crystal  space group  theory  remark  result
BaSi  Cmcm, No. 63  optB88-vdW  doubtful  ⟨v_F⟩ 2.892 10⁵ m/s
L12 Pd3Fe  -  DFT-PBE  doubtful  ⟨v_F⟩ 2.983 10⁵ m/s
MoCo  P4/mmm, No. 123  DFT-PBEsol  -  ⟨v_F⟩ 5.400 10⁵ m/s
NiPt  P-6m2  vdW-DF-cx  doubtful  ⟨v_F⟩ 2.412 10⁵ m/s
LiBeIrCu  F-43m  DFT-PBEsol  -  ⟨v_F⟩ 8.662 10⁵ m/s; G_Hill 70.37 GPa; polycrystalline Young's modulus (Hill) 183.6 GPa; elastic constant C11 220.6 GPa; elastic constant C12 124.6 GPa; elastic constant C44 90.95 GPa
Ag3Pt  Pm-3m, No. 221  DFT (LDA)  -  ⟨v_F⟩ 8.354 10⁵ m/s
AgCuAl2  P4mm, No. 99  DFT-PBEsol  doubtful  ⟨v_F⟩ 7.711 10⁵ m/s
LiAu3  Pm-3m, No. 221  DFT-PBEsol  -  ⟨v_F⟩ 8.098 10⁵ m/s
ordered Hf0.5Zr0.5N  P-6m2, No. 187  DFT-PBE  doubtful  ⟨v_F⟩ 4.643 10⁵ m/s
NbVP2  Imm2  DFT-PBE  -  ⟨v_F⟩ 2.467 10⁵ m/s; G_Hill 108.6 GPa; polycrystalline Young's modulus (Hill) 271.6 GPa; Poisson's ratio (Voigt–Reuss–Hill average) 0.250; polycrystalline longitudinal elastic wave velocity v_l 7.489 km/s; S-wave velocity of the polycrystalline material 4.322 km/s
PtTe  P6_3/mmc, No. 194  DFT-PBE  doubtful  ⟨v_F⟩ 6.465 10⁵ m/s
TiAg  P4/nmm, No. 129  optB86b-vdW  doubtful  ⟨v_F⟩ 3.785 10⁵ m/s
AuGaTe2  P3m1, No. 156  DFT (LDA)  doubtful  ⟨v_F⟩ 3.707 10⁵ m/s
dhcp La  P63/mmc  revPBE  doubtful  ⟨v_F⟩ 2.316 10⁵ m/s
AuCu3-type YSn3  Pm-3m  DFT-PBE  -  ⟨v_F⟩ 7.198 10⁵ m/s
B33 NiTi  Cmcm  DFT-PBEsol  doubtful  ⟨v_F⟩ 2.107 10⁵ m/s
TaW2  P-3m1  revPBE  doubtful  ⟨v_F⟩ 7.052 10⁵ m/s
ZrVMnOs  F-43m, No. 216  DFT-PBE  -  ⟨v_F⟩ 3.727 10⁵ m/s
LuIn3  Pm-3m, No. 221  SCAN  doubtful  ⟨v_F⟩ 7.632 10⁵ m/s
CaEu  P-6m2, No. 187  DFT-PBE  -  ⟨v_F⟩ 2.453 10⁵ m/s; G_Hill 8.20 GPa; polycrystalline Young's modulus (Hill) 20.82 GPa; elastic constant C11 27.03 GPa; elastic constant C12 14.73 GPa; elastic constant C13 4.22 GPa
O1-CoO2  -  optB88-vdW  -  ⟨v_F⟩ 1.556 10⁵ m/s
WC-type VN  -  DFT-PBE  -  ⟨v_F⟩ 2.533 10⁵ m/s
Nb2C  P-3m1, No. 164  DFT-PBEsol  doubtful  ⟨v_F⟩ 2.804 10⁵ m/s
NaPb3  Pm-3m  DFT-PBE  doubtful  ⟨v_F⟩ 6.021 10⁵ m/s